MACE-MPA-0 (machine-learned potential) predicts that MgCd2CuO4 (No. 156) has a bulk elastic modulus of 94 GPa.

LDA gives a sheet of YLuCl6 (+3% biaxial strain in its plane) a computed band gap of 5.09 eV.